Simulation summary

Calculations on Cu1 Ga3 Sb2 Se2 (P-4m2) with r2SCAN+D4 yield an energy of formation of -0.3 eV per atom. With DFT (PBEsol), we obtain for F1 H1 Na1 (C2/m) an energy of formation of -1.8 eV per atom. With HSE06 hybrid DFT, we obtain for SrCa2Ga2As4 (C2/m) an energy of formation of -0.9 eV per atom. With PET-OMat-S (machine-learned potential), we obtain for Cr6 Si1 Zn1 (P4/mmm) an energy of formation of 0.0 eV per atom. Calculations on BaAs (C2/m) with DFT-LDA (remark: doubtful: it includes the strain energy of another functional's geometry) yield an energy of formation of -1.1 eV per atom. Calculations on Mo5 Si1 (Cmmm) with DFT-LDA (remark: doubtful: it includes the strain energy of another functional's geometry) yield an energy of formation of -0.1 eV per atom. Calculations on Bi1 Br1 Sr4 Te2 (I4/mmm) with PET-OMat-S (machine-learned potential) yield an energy of formation of -1.6 eV per atom. Calculations on C3 Mo1 Nb1 Ta2 (R3m) with DFT (PBEsol) yield an energy of formation of -0.5 eV per atom. Calculations on Al1 Ir1 Os1 Ti1 (F-43m) with DFT (PBEsol) yield an energy of formation of -0.8 eV per atom. Calculations on ordered Sr0.5Ca0.5IBr (P-1) with SCAN (remark: doubtful: it includes the strain energy of another functional's geometry) yield an energy of formation of -2.2 eV per atom. With SevenNet-0 (machine-learned potential), we obtain for Al2 As2 Ca1 (R-3m) an energy of formation of -0.7 eV per atom. With PET-OMat-S (machine-learned potential), we obtain for Pb2GeSi7 (Imm2) an energy of formation of 0.2 eV per atom. With DFT (PBEsol), we obtain for ordered CuAl0.5Ga0.5Te2 (I-4) an energy of formation of -0.3 eV per atom. Calculations on Na2Ag2Br3I (C2) with r2SCAN meta-GGA yield an energy of formation of -1.1 eV per atom. With HSE06 hybrid DFT, we obtain for PtTe3 (P4/mmm) (remark: doubtful: it includes the strain energy of another functional's geometry) an energy of formation of 0.0 eV per atom. Calculations on ordered CuIn0.5Al0.5Se1.5S0.5 (P1) with r2SCAN+D3(BJ)-ATM yield an energy of formation of -0.7 eV per atom. With DFT (PBEsol), we obtain for Cd5S3Se2 (I-4m2) an energy of formation of -0.6 eV per atom. Calculations on Pb3 S3 Se1 Zn1 (P3m1) with DFT-LDA yield an energy of formation of -0.4 eV per atom. Calculations on W3Te4 (P63/m) with PET-MAD-S 1.6 (machine-learned potential) yield an energy of formation of 0.2 eV per atom. Calculations on Ba2 Cu1 Zn1 (R3m) with vdW-DF yield an energy of formation of -0.2 eV per atom. Calculations on Y3AsBi2 (P-3m1) with MACE-MPA-0 (machine-learned potential) yield an energy of formation of -1.1 eV per atom. Calculations on Ca2SnGeSe4 (P2/m) with SevenNet-l3i5 (machine-learned potential) yield an energy of formation of -1.1 eV per atom. Calculations on Ga1 S1 (Fmm2) with SevenNet-l3i5+D3(BJ) (machine-learned potential) yield an energy of formation of -0.7 eV per atom. In the lab, Ga1 S1 (P63/mmc) shows a formation enthalpy of -194.1 kJ/mol (298 K). With rMS-RPBEl, we obtain for ordered Ta0.5Nb0.5Pd (P4/mmm) an energy of formation of -0.4 eV per atom.